Computed values

crystal	symmetry	theory	min. optical phonon freq. at Γ (imag. as negative) [cm-1]
Nb₂O₅	Pmmn	CHGNet 0.3.0 (machine-learned potential)	28.46